Calculated properties

DFT (r2SCAN) run on CoPdCu2N [#123] (remark: doubtful: the run may have ended in a false, metastable or unconverged electronic or spin state) finished: lattice constant c = 3.687 Å, density = 9.019 g/cm³, mean distance to the nearest neighbour = 2.057 Å, shortest distance from N to its first shell of neighbours = 1.843 Å
PET-OMat-S+D3(BJ) (machine-learned potential) run on Ba2STe [#160] finished: energy relative to the R-3m structure = 52.77 meV/atom
DFT (LDA) run on ZrSn2S2Se4 [#156], uniaxial [0001] strain of +2.4%, laterally clamped finished: calculated smallest direct gap = 0.754 eV
rVV10 run on BiIn2SbTe6 [Pm] finished: lowest optical phonon at the zone centre (negative if imaginary) = 28.73 cm⁻¹
DFT (r2SCAN) run on EuMn2P2 [#164] (remark: doubtful; without LO-TO splitting) finished: top optical phonon = 284 cm-1
r²SCAN+D3(BJ) run on SrMgZn2 [#160] finished: energy of formation = -0.14 eV/atom
DFT-PBEsol run on TaTi3Mo4 [#47] finished: bulk modulus = 199 GPa
DFT (r2SCAN) run on ω-Zr finished: density = 6.547 g/cm³, mean distance to the nearest neighbour = 2.992 Å, lattice constant a = 5.039 Å, lattice constant c = 3.157 Å, mean distance from the Zr site to its first shell of neighbours = 3.218 Å; vs experiment: density = 6.59 g/cm³ (ω), a = 5.036, c = 3.109 Å (ω (hexagonal), metastable after pressure release)